Simulation summary

We ran rev-vdW-DF2 on the surface reaction CH₃C(C)CHCC(ads) → CH₃C(C)CHC(ads) + C(ads) on oxygen-covered Ru(0001) (11.8 O atoms/nm²) (simulation cell of 1.02 nm² in the surface plane) (remark: not checked against measurements) and found that its reaction energy (each species adsorbed separately) is 0.70 eV.

We ran r²SCAN+rVV10//rev-vdW-DF2 on the reaction Mo(CH2CHCH2)Cp(CO)2* + H* → Mo(CH2CHCH2)(CO)2* + CpH* on Mo(110) (remark: this method puts whole depositions too far uphill) and found that its reaction energy (each species adsorbed separately) is 0.07 eV.